Calculated properties

Formula & Space group & Functional & Result \\
\hline
Ac3InGa5O14 & P321 & r2SCAN & main component V_zz of the EFG tensor at In -5.04 ×10²¹ V/m²; asymmetry parameter η of the In EFG tensor 0.00; magnitude of the In quadrupole coupling constant 94.2 MHz; highest NQR transition frequency for In 15.7 MHz; main component V_zz of the EFG tensor at Ac 17.5 ×10²¹ V/m²; asymmetry parameter η of the Ac EFG tensor 0.58 \\
Zr4SnSiC2 & P-6m2 & r2SCAN & main component V_zz of the EFG tensor at Sn -31.9 ×10²¹ V/m²; asymmetry parameter η of the Sn EFG tensor 0.00; main component V_zz of the EFG tensor at Si -8.33 ×10²¹ V/m²; asymmetry parameter η of the Si EFG tensor 0.00; main component V_zz of the EFG tensor at C 0.13 ×10²¹ V/m²; asymmetry parameter η of the C EFG tensor 0.00 \\